DFT-r2SCAN run on WC (tungsten monocarbide) [P-6m2, No. 187], Sn solute, rich limits set by the pure elements or spontaneous vacancies, ignoring other compounds (remark: this method missed its lab check) finished: activation energy for W-vacancy-mediated diffusion at equilibrium under W-rich conditions, referenced to the most stable site = 9.77 eV, Q (V_W mechanism, equilibrium, C-rich, from the most stable site) = 9.31 eV